DFT results

reaction Al(N(CH3)2)3* → Al(N(CH3)2)2* + N(CH3)2* on Al/Ni-terminated NiAl(110) precovered with 3.0 (EtCp) per nm², periodic surface cell of 1.64 square nanometres by r2SCAN+rVV10//rev-vdW-DF2 (remark: the same calculation in rev-vdW-DF2 missed its lab check on clean surfaces' barriers; the layer rearranges into a higher form than its reference, and a lower one may exist; it binds differently on the clean surface) → E$_{TS}$(covered) − E$_{TS}$(clean), both relative to the gas phase 3.02 eV
reaction Rh(hfac)(CO)2* → Rh(CO)2* + hfac* on Rh(211) precovered with 5.6 O per nm², 1.78 nm² cell, hfac: hexafluoroacetylacetonate by rev-vdW-DF2 (remark: this method missed its lab check on clean surfaces' barriers; it binds differently on the clean surface; DFT didn't follow the whole path; the clean surface's value is doubtful) → E$_{TS}$(covered) − E$_{TS}$(clean), both relative to the gas phase 2.07 eV
CH$_3$CH$_2$OH* → CH$_3$CH$_2$O* + H* on acac-precovered Ir(111) (3.1 acac/nm²), 1.61 nm² cell, acac: acetylacetonate by RPBE//rev-vdW-DF2 (remark: the layer has a lower arrangement that the search missed; the layer rearranges into a lower form than its reference; the search may have missed a lower arrangement of the layer; the clean surface's cell may differ in width) → E$_{TS}$(covered) − E$_{TS}$(clean), both relative to the gas phase 1.20 eV
reaction Si3H8* → SiH3SiH2SiH2* + H* on Si-terminated CoSi2(111) precovered with 2.7 Me-amd per nm², 1.49 nm² cell, Me-amd: N,N'-dimethylacetamidinate by rev-vdW-DF2 (remark: this method missed its lab check on clean surfaces' barriers; the layer has a lower arrangement that the search missed; the clean surface's cell may differ in width; the clean surface's value is doubtful) → E$_{TS}$(covered) − E$_{TS}$(clean), both relative to the gas phase 0.44 eV